Simulation summary

Task: estimate the PBEsol on HSE06 geometries result for a nearest-neighbor Ti(Al)–H(i) pair in AlN (charge -2, spin 1, about Cs symmetry, nucleus: Al with 4 N at 1.83 to 1.91 Å, 3.23 Å from the atom with the most spin, mean of 2 alike).
Answer: ²⁷Al CQ -4.86 MHz and site spin magnetisation (Voronoi-cell integration) 0.007 electrons

Q: What does DD-PBE0 on HSE06 geometries give for F on O's site next to Hf on Al's site in alpha-Al2O3 [R-3c] (charge -1, spin 1/2, about C1 symmetry, nucleus: Al with 1 F at 1.76 Å and 5 O at 1.93 to 2.01 Å, 3.01 Å from the atom with the most spin)?
A: The ²⁷Al CQ is -4.86 MHz and the site spin magnetisation (Voronoi-cell integration) is 0.071 electrons.